We ran r2SCAN meta-GGA on a defect pair of a fluorine-on-oxygen substitution and a hafnium vacancy in o-hafnium oxide (Pca2_1, orthorhombic) (remark: the host may rearrange around F_O–v_Hf(0); F_O–v_Hf can rearrange into a lower defect; the host may rearrange around v_Hf(-1); v_Hf can rearrange into a lower defect) and found that its pairing energy (F_{O}^{+} + V_{Hf}^{-} ⇌ (F_{O}–V_{Hf})^{0}, isolated defects minus complex) is 0.98 eV.